Computed values

Co(CH₂CHCH₂)(CO)₃* → Co(CH₂CHCH₂)(CO)₂* + CO* on H-precovered, Si-terminated CoSi₂(111) (8.1 H/nm²), A = 1.49 nm² by rev-vdW-DF2 (remark: the layer has a lower arrangement that the search missed) → Co-C distance in the transition state (breaking bond) 2.98 Å, magnitude of the transition state's imaginary frequency (rigid slab) 62 cm-1, net Bader charge on the adsorbate in the transition state -1.52 e, zero-point correction to the forward barrier -0.03 eV